Calculated properties

At the transition-state theory on rev-vdW-DF2//r2SCAN+rVV10 level, the reaction Mo(cht)(CO)3 → Mo(cht)(CO)2* + CO* (Mo(cht)(CO)3 = tricarbonyl(cycloheptatriene)molybdenum) at a full inhibitor layer of acetylacetone (enol) (bound by Hacac → C5H7O2* + ½ H2; 3.4 per nm²) on bare TiN(100) (1.78 nm² cell, gas at 10 Pa) (remark: not checked against measurements; from a constrained structure, not a true saddle; its electronic state is in doubt; the final products' energy is unknown; with estimated vibrations) shows a log₁₀ of the net reaction rate per surface site (s⁻¹) at 150 °C, side reactions ignored of -51.7, a log₁₀ of the net reaction rate per surface site (s⁻¹) at 250 °C, side reactions ignored of -42.4 and a log₁₀ of the net reaction rate per surface site (s⁻¹) at 350 °C, side reactions ignored of -36.1.
At the HSE06-D3(BJ)//r2SCAN+rVV10 level, tetrakis(dimethylamido)hafnium adsorbed on a full inhibitor layer of aniline (bound by aniline + OH* → C6H6N* + H2O; 3.3 per nm²), less one molecule per cell, on hydroxylated hexagonal La₂O₃(0001) (10.0 OH/nm²) (simulation cell cross-section 1.20 nm²) (remark: not checked against measurements; the slab has a lower form; the surface has many forms, and lower ones may exist) shows an adsorption energy for molecular (undissociated) adsorption, negative if favourable of -1.03 eV.
According to transition-state theory on r2SCAN+rVV10, the reaction [C2H3O2]* + HfCpCl3 → Cl* + [C2H3O2]Hf(C5H5)Cl2* (HfCpCl3 = trichloro(cyclopentadienyl)hafnium) at a full inhibitor layer of acetic acid (bound by AcOH → C2H3O2* + ½ H2; 6.7 per nm²) on bare Cu(111) slab (1.48 nm² supercell, gas pressure 10 Pa) (remark: not checked against measurements; the product can fall back, so it assumes a further step that takes 1 s; with estimated vibrations) has a log₁₀ of the net reaction rate per surface site (s⁻¹) at 150 °C, side reactions ignored of -4.7, a log₁₀ of the net reaction rate per surface site (s⁻¹) at 250 °C, side reactions ignored of -4.4 and a log₁₀ of the net reaction rate per surface site (s⁻¹) at 350 °C, side reactions ignored of -5.7.
According to r2SCAN+rVV10, the reaction Hf(NEtMe)4 → C12H31HfN4* + H* (by C-H scission; Hf(NEtMe)4 = tetrakis(ethylmethylamido)hafnium) on bare WC(0001) with W termination (simulation cell cross-section 0.88 nm²) (remark: not checked against measurements) has a ΔE, separated reactants → adsorbed products, annealed surface of -4.57 eV.
According to RPBE//r2SCAN+rVV10, the reaction C2H5O* → C2H5* + O* at a full inhibitor layer of ethanol (bound by EtOH → C2H5O* + ½ H2; 5.9 per nm²) on bare Mo(110) slab (simulation cell cross-section 1.54 nm²) (remark: r2SCAN+rVV10 missed its lab check on layers' densities and losses; the reference surface relaxed to a lower form; the top and products are at different molecules of the layer) has a ΔE‡ of 0.86 eV.
At the r2SCAN+rVV10 level, the reaction RuO4 → RuO3* + O* at a full inhibitor layer of 1-hexyne (bound by BuCCH → C6H9* + ½ H2; 6.3 per nm²) on bare Ru(0001) slab (simulation cell cross-section 1.57 nm²) (remark: not checked against measurements; a higher saddle may lie on the way; the top may be a constrained point on the way into the layer; the top of the way in, as none of the reaction's own was located) shows a transition-state level, with the zero of energy at the separated reactants of 1.90 eV and a ΔETS = ETS(with inhibitor) − ETS(without inhibitor), best site on each surface of 7.16 eV.
According to transition-state theory on optB88-vdW//r2SCAN+rVV10, (cyclopentadienyl)tris(dimethylamido)hafnium adsorbed on a full inhibitor layer of 1-hexyne (bound by BuCCH + OH* → C6H9* + H2O; 5.0 per nm²), less one molecule per cell, on amorphous HfO2 with 6.7 OH per nm² (1.19 nm² cell) (remark: not checked against measurements; one patch of a glass that a learned potential made; with estimated vibrations) has a kB T² d ln k_des/dT for molecular desorption at 250 °C of 1.03 eV, a log10 of the molecular desorption rate constant in s⁻¹ at 150 °C of 6.8, a log10 of the molecular desorption rate constant in s⁻¹ at 250 °C of 9.2 and a log10 of the molecular desorption rate constant in s⁻¹ at 350 °C of 10.7.
According to r2SCAN+rVV10, the reaction Ru(EtCp)* + H2 → RuH* + EtCpH on β-Si3N4(0001) with 6.0 OH and 6.0 NH per nm², carrying the product of O-H* + Ru(EtCp)(dmpd) → O-Ru(EtCp)* + Hdmpd (simulation cell cross-section 1.50 nm²) (remark: not checked against measurements; a lower path may exist; includes a rearrangement of the surface; the reference surface relaxed to a lower form; the slab has a lower form) has an activation barrier relative to the adsorbed state of 1.47 eV.
At the rev-vdW-DF2//r2SCAN+rVV10 level, the reaction Ru(EtCp)2 → Ru(EtCp)* + EtCp* (Ru(EtCp)2 = bis(ethylcyclopentadienyl)ruthenium) at a full inhibitor layer of (dimethylamino)trimethylsilane (bound by SiMe3(NMe2) → SiC5H14N* + ½ H2; 2.0 per nm²), less one molecule per cell, on bare Rh(111) slab (simulation cell cross-section 0.99 nm²) (remark: not checked against measurements; crowded by its periodic images; from a constrained structure, not a true saddle; its electronic state is in doubt; r2SCAN+rVV10's magnetism here may be an artefact) shows an activation barrier relative to the adsorbed state of 1.18 eV.
At the transition-state theory on optB88-vdW//r2SCAN+rVV10 level, the reaction [C2H5O]* + HfCl4 → Cl* + [C2H5O]HfCl3 at a full inhibitor layer of ethanol (bound by EtOH → C2H5O* + ½ H2; 5.4 per nm²), less one molecule per cell, on bare Co(0001) (1.47 nm² cell, gas at 10 Pa) (remark: not checked against measurements; from a constrained structure, not a true saddle; the reference layer relaxed to a lower form; the top may be a constrained point on the way into the layer; with estimated vibrations) shows an activation energy for reaction out of the adsorbed state from the Arrhenius equation at 250 °C of 0.37 eV, a log10(k/s⁻¹) from the adsorbed state at 250 °C of 8.9 and a log10 of the reactive sticking coefficient at 250 °C of -4.3.
At the rev-vdW-DF2//r2SCAN+rVV10 level, the reaction O-H* + AlHMe2 → O-AlHMe* + CH4 (AlHMe2 = hydridodimethylaluminium) at a full inhibitor layer of (dimethylamino)trimethylsilane (bound by SiMe3(NMe2) + H* → SiC3H9* + C2H7N; 2.8 per nm²), less one molecule per cell, on amorphous SiO₂ with 4.1 OH/nm² (simulation cell cross-section 1.45 nm²) (remark: not checked against measurements; one patch of a glass that a learned potential made; the slab has a lower form) shows a transition-state level, with the zero of energy at the separated reactants of -0.16 eV, an activation barrier relative to the adsorbed state of 0.66 eV, a ΔETS = ETS(with inhibitor) − ETS(without inhibitor), best site on each surface of 0.70 eV, an E(adsorbed products) − E(separated reactants) of -2.44 eV and an E(separated products) − E(separated reactants) of -2.26 eV.
According to transition-state theory on rev-vdW-DF2//r2SCAN+rVV10, the reaction Si2Cl6 → Si2Cl5* + Cl* at a full inhibitor layer of butanethiol (bound by BuSH → C4H9S* + ½ H2; 6.1 per nm²), less one molecule per cell, on bare W(110) slab (1.48 nm² supercell, gas pressure 10 Pa) (remark: not checked against measurements; from a constrained structure, not a true saddle; the inhibitors move aside, over an unknown barrier; the reference layer relaxed to a lower form; with estimated vibrations) has a log10(k/s⁻¹) from the adsorbed state at 400 °C of -4.4.
According to r2SCAN+rVV10, HfCl4 adsorbed on clean RuO₂(110) (simulation cell cross-section 1.18 nm²) (remark: r2SCAN+rVV10's magnetism here may be an artefact) has a Δμz of the cell on adsorption, with z along the outward normal and positive meaning positive end outward of -0.79 e Å, a Δφ on adsorption of 1.24 eV, a zero-point energy correction to the adsorption energy of 0.03 eV and an adsorption entropy from harmonic vibrational frequencies at 250 °C and 1 bar of -189 J/(mol K).
According to transition-state theory on optB88-vdW//r2SCAN+rVV10, (cyclopentadienyl)trimethoxohafnium adsorbed on clean TiSi₂(001) with the C54 structure (1.57 nm² supercell, gas pressure 10 Pa) (remark: not checked against measurements; the slab has a lower form) has a log10 of the equilibrium fractional coverage of the molecular (non-dissociated) precursor state at 250 °C, ignoring its reactions of 0.0.
At the rev-vdW-DF2//r2SCAN+rVV10 level, the reaction HfCl4 → HfCl4* (between the inhibitors) at a full inhibitor layer of butylphosphonic acid (bound by BuPO3H2 → PC4H10O3* + H*; 2.8 per nm²) on wz-CoO(0001) with 5.7 bridging OH nm⁻², as a model of the native oxide on cobalt (simulation cell cross-section 1.40 nm²) (remark: not checked against measurements; this method nearly closes the oxide's gap) shows an E(adsorbed products) − E(separated reactants) of -1.73 eV.
At the transition-state theory on HSE06-D3(BJ)//r2SCAN+rVV10 level, the reaction Mo(MeCp)(CO)2(NO) → Mo(MeCp)(CO)(NO)* + CO (Mo(MeCp)(CO)2(NO) = dicarbonyl(methylcyclopentadienyl)(nitrosyl)molybdenum) on amorphous WO₃ slab with a surface OH density of 4.1 per nm², modeling the native oxide on tungsten (1.46 nm² supercell, gas pressure 10 Pa) (remark: r2SCAN+rVV10 missed its lab check on sticking probabilities; a lower path may exist; its electronic state is in doubt; one patch of a glass that a learned potential made; with estimated vibrations) shows a log₁₀ of the net reaction rate per surface site (s⁻¹) at 150 °C, side reactions ignored of -9.2, a log₁₀ of the net reaction rate per surface site (s⁻¹) at 250 °C, side reactions ignored of -7.7, a log₁₀ of the net reaction rate per surface site (s⁻¹) at 350 °C, side reactions ignored of -6.7 and a log₁₀ of the net reaction rate per surface site (s⁻¹) at 450 °C, side reactions ignored of -5.9.